DFT results

PtPd₂Cu₉ in P4/mmm, V_Pt[0], 48-atom cell, from the pure elements / r2SCAN+SOC (remark: doubtful: it includes the strain energy of another functional's geometry) / formation energy 1.91 eV
Co₄W₂SiGe₃ in Amm2 / DFT (LDA) / density of states within about 0.4 eV of the Fermi level 0.796 states/eV per atom
BiInF6 in R-3 / PET-MAD-S 1.6 (machine-learned potential) (remark: doubtful: it relaxed to a cell whose proportions differ from the given one's by over 8%; without LO-TO splitting) / highest zone-center phonon frequency 539 cm⁻¹
BiSbTe2Se, sheet / DFT-PBEsol / hole mass (harmonic mean over directions) 0.370 m_e / energy of mixing from BiSbTe3 and BiSbSe3 as such sheets 14.91 meV/atom
Y₃PtGa₃Sn₂ in P-62m, (10-10)-oriented surface, 18.8 Å film / DFT-HSE06 (remark: doubtful: it includes the strain energy of another functional's geometry) / surface energy 0.71 J/m²
Tl₂Cr₂PbO₈ in R-3m, Sn_Cr, 1 in 4 / MS-B86bl (remark: doubtful: it includes the strain energy of another functional's geometry) / substitution energy 4.97 eV
CaMgAl₄ in F-43m, V_Al[0], 48-atom cell / r2SCAN+D3(BJ) / density of states within about 0.4 eV of the Fermi level 0.478 states/eV per atom
Sn2PtSe6 in C2/m / r2SCAN+rVV10 / volume 24.8 Å³ per atom
Ba3SrPBr5 in Imm2 / DFT-r2SCAN / formation energy -2.32 eV per atom
A15 Nb₃Sn, Na_Sn, 25% Na / DFT-r2SCAN / lattice constant a 5.312 Å / mean distance from the doped site to its 12 nearest neighbours 3.022 Å / change in volume per atom 0.416 %
Pd₅Cu₄ in I4/mmm, (101)-oriented surface, 6.7 Å film / DFT-PBEsol / surface energy 1.89 J/m²
CaIrO₃ in Cmcm, Sb_Ir, 1 in 6 / DFT-HSE06 (remark: doubtful: it includes the strain energy of another functional's geometry) / substitution energy -2.80 eV
La₂ScRh₄Si₃ in C222, Cu_Rh (site 2 of 3), 1 in 12 / DFT-r2SCAN / substitution energy 1.84 eV
B2 PdCu in Pm-3m, Ag substituting for Pd, 1 in 16 / vdW-DF2 / density of states within about 0.4 eV of the Fermi level 0.809 states/eV per atom
RbMgSb in P4/nmm / TM (remark: doubtful) / hole mass (harmonic mean over directions) 0.521 m_e
PdCo₂Sn₄ in P-1 / MACE-MPA-0 (machine-learned potential) / volume 18.9 Å³ per atom
Y₂RuF₂ in I4/mmm, (100)-oriented surface, 5.2 Å film / PBEsol+DMFT / largest lasting moment of a d shell in the paramagnet 0.284 μB / largest instantaneous moment of a d shell 1.418 μB / mass enhancement of the quasiparticles 1.255
TiSiO₄ in P2₁/c, (010)-oriented surface, 8.8 Å film / DFT-HSE06 / ionization potential 8.88 eV
K₂SnBr₄ in C2/m, (100)-oriented surface, 6.2 Å film / DFT-HSE06 / mean distance to the nearest neighbour 3.065 Å / distance between the film's outermost nuclei 3.948 Å / shortest distance between two atoms 3.014 Å
Bi₂S₃ in P-1, V_S[0] (5-fold site), 30-atom cell, S-rich / DFT-PBEsol / formation energy 1.92 eV
BaZnO₂ in Cmcm / DD-r2SCANH / calculated band gap 4.90 eV
Ti2MoC3 in Pnma / DFT-HSE06 / density of states within about 0.4 eV of the Fermi level 0.263 states/eV per atom
zinc-blende BeTe, Pt_Be, 1 in 16 / DFT-HSE06 (remark: doubtful: the run may have ended in a false, metastable or unconverged electronic or spin state) / calculated widest gap near the Fermi level 1.946 eV / calculated gap between filled and empty levels 0.000 eV [expt.: undoped BeTe (F-43m): band gap = 2.8 eV (indirect)]
Ba₂Pd₂SeS₃ in Pm / DFT-PBEsol / shear modulus (Hill average) 16.52 GPa / Young's modulus (Hill average) 44.04 GPa / highest zone-centre vibration of the computed cell 334.3 cm⁻¹ / energy of mixing from BaPdS2 and BaPdSe2 in the Cmcm structure 5.322 meV/atom / Poisson's ratio (Hill average) 0.333 / longitudinal speed of sound in a polycrystal 3.489 km/s
CrTi3C2N2 in P4mm, neutral C vacancy (next to 1 Cr and 5 Ti), 32-atom cell / DFT-HSE06 / density of states within about 0.4 eV of the Fermi level 0.182 states/eV per atom / spin polarisation near the Fermi level -17.21 % / net spin moment of the cell 0.101 μB / largest spin moment on one atom 2.651 μB
NiF₃ in R-3, (11-20)-oriented surface, 4.8 Å film / HISS (remark: doubtful: it includes the strain energy of another functional's geometry) / surface energy 0.23 J/m²
TiRh₂Sn in I4/mmm, (100)-oriented surface, 8.2 Å film / DFT-PBEsol / density of states within about 0.2 eV of the Fermi level 0.818 states/eV per atom
MgSc₄Zr in P4/mmm / DFT-PBEsol / elastic constant C33 80.25 GPa / elastic constant C44 51.49 GPa / Poisson's ratio (Hill average) 0.274 / longitudinal speed of sound in a polycrystal 5.347 km/s / transverse speed of sound in a polycrystal 2.986 km/s / elastic Debye temperature 347.9 K
wolframite InTaO₄, Si_O (next to 1 In and 2 Ta), 1 in 16 / GW (G₀W₀@r2SCAN) (remark: doubtful) / calculated widest gap near the Fermi level 2.383 eV
SrNiF₆ in R-3m, (11-20)-oriented surface, 3.6 Å film / DFT-HSE06 / ionization potential 10.64 eV
Ti₂ZnN in P6₃/mmc, Hg_Zn, 25% Hg / DFT-r2SCAN / lattice constant a 3.026 Å / lattice constant c 13.42 Å / mean distance from the doped site to its 12 nearest neighbours 2.987 Å / change in volume per atom 2.219 %
CoNi7 in Fm-3m, neutral Ni vacancy (next to 12 Ni), 32-atom cell / DFT-PBEsol / density of states within about 0.4 eV of the Fermi level 1.413 states/eV per atom / spin polarisation near the Fermi level -68.49 % / net spin moment of the cell 24.39 μB / largest spin moment on one atom 1.717 μB